DFT results

| Formula | Space group | Theory | Density of states within about 0.4 eV of the Fermi level [states/eV per atom] |
|---|---|---|---|
| Al₅NiHf | P4/mmm | HISS | 0.279 |